compound; system; functional; remark; quadrupole coupling C_Q of ⁷¹Ga [MHz]
amorphous GaZnO_x (Ga/Zn = 5/1); "Ga atom (bonded to 4 O; 2.87 Å from the defect) at an O vacancy (charge +2; the missing O was bonded to 3 Ga; nearest metals Ga at 1.9 Å, Ga at 2.8 Å, Ga at 2.9 Å, Ga at 3.1 Å and Ga at 3.6 Å)"; HSE06 on r²SCAN geometries; "such values missed their lab check; a learned potential made the glass; includes a lasting rearrangement of the glass"; -30.0